Simulation summary

compound & space group & case & method & result \\
\hline
Mg$_3$Ag$_2$Zn$_3$ & Pmmm & - & r2SCAN & Ag 4d partial density of states at the Fermi level per eV per Ag atom 0.025; Zn 3d partial density of states at the Fermi level per eV per Zn atom 0.004 \\
CaLaSi$_3$ & Cmcm & - & r2SCAN & elastic constant C$_{11}$ 127 GPa; elastic constant C$_{12}$ 38.7 GPa; elastic constant C$_{13}$ 45.7 GPa; elastic constant C$_{22}$ 134 GPa; elastic constant C$_{23}$ 48.1 GPa; elastic constant C$_{33}$ 133 GPa \\
YNi$_2$Ge$_2$ & I4/mmm & - & r2SCAN & volume-normalized absorption cross section of a small nanosphere in water (400–700 nm) 20 μm²/μm³; volume-normalized absorption cross section of a small nanosphere in water (700–1350 nm) 8.8 μm²/μm³ \\
Y$_2$NiRhO$_6$ & P2$_1$/c & - & r²SCAN+U & nickel site moment 1.62 μB; rhodium site moment -0.43 μB \\
Zr$_2$TiAuO & P4/mmm & - & r2SCAN & formation energy per atom -1.40 eV atom⁻¹ \\
Ce$_4$ThO$_9$ & I$\bar{4}$ & - & r²SCAN+U & g(E$_F$) 1.33 per eV per atom \\
WAlB$_4$ & Immm & - & r2SCAN & average net Bader charge per W atom 0.97 e; average net Bader charge per Al atom 2.40 e; average net Bader charge per B atom -0.84 e \\
Ta$_2$NbRu & P4/mmm & - & r2SCAN & volume per atom 16.8 Å3/atom \\
CaNiRuGe$_2$ & I$\bar{4}$m2 & - & r2SCAN & λ$_{dip}$ (reflectance) 490 nm; reflectivity at the dip wavelength 36 % \\
zinc monoantimonide & P$\bar{1}$ & Sb-121 Mossbauer data & r²SCAN+rVV10 & δ(Sb) relative to InSb -0.07 mm/s; quadrupole coupling eQV_zz at the Sb site -13.15 mm/s; V$_{zz}$ at the Sb nucleus 30.0 ×10²¹ V/m²; Sb quadrupolar asymmetry parameter η$_Q$ 0.32 \\
Sr$_2$LaPuO$_6$ & P2$_1$/c & - & r²SCAN+U & magnitude of the La quadrupole coupling constant 32.0 MHz; position of the highest-frequency peak in the lanthanum NQR spectrum 6.62 MHz \\
Cs$_2$EuSnCl$_6$ & Fm$\bar{3}$m & - & r²SCAN+rVV10 & Eu spin moment magnitude (with SOC) 6.80 μB; net μ$_{spin}$ (SOC) 6.98 μB per formula unit \\
HfTaIr$_6$ & P4/mmm & - & r2SCAN & avg. Bader vol. (Hf) 10.8 Å³; avg. Bader vol. (Ta) 11.1 Å³; avg. Bader vol. (Ir) 16.4 Å³ \\
Sc2V3Si4 & P41212 & - & r2SCAN & Si–Si nearest-neighbor distance 2.40 Å; d$_{NN}$(V–Si) 2.42 Å; d$_{NN}$(Sc–Si) 2.66 Å \\
K$_2$BrClF$_8$ & Immm & - & r2SCAN & volume per atom 15.8 Å3/atom \\
NH$_4$Eu(SO$_4$)$_2$ & P2$_1$/c & - & HSE06 & calculated direct band gap 2.84 eV \\